DFT results

hydroxylated monoclinic-phase HfO2(-111) at 2.3 terminal plus 2.3 bridging OH per nm², reaction O-TaCl4* + H2O → O-TaCl3(OH)* + HCl (co-reactant's ligand exchange; following O-H* + TaCl5 → O-TaCl4* + HCl; the grafted Ta is bonded to two O of the surface), 1.31 nm² cell; r²SCAN+rVV10 (remark: the reference surface relaxed to a lower form; the surface rearranged as it relaxed); final length of the Ta-O bond formed in the reaction 2.00 Å; final length of the H-O bond formed in the reaction 0.96 Å